Computed values

We ran r2SCAN+rVV10 on H2 adsorbed on a full inhibitor layer of pivalic acid (bound by tBuCOOH + OH* → C5H9O2* + H2O; 0.7 per nm²) on SiOCH, modeled as methylated amorphous SiO₂ with 2.8 Si-CH₃ and 1.4 OH per nm² (surface cell area 1.45 nm²) (remark: one patch of a glass that a learned potential made; the slab may have a lower form) and found that its shortest distance from the molecule's H to the surface's O is 2.91 Å and its net Bader charge of the adsorbed molecule is 0.00 e.
When an O vacancy in amorphous In-Ga oxide (In:Ga = 1:1) (mean over samples) is calculated with r²SCAN (remark: a learned potential made the glass; not checked against measurements), the effective long-range hopping barrier with the deepest site as energy zero, charge +2 is 1.40 eV.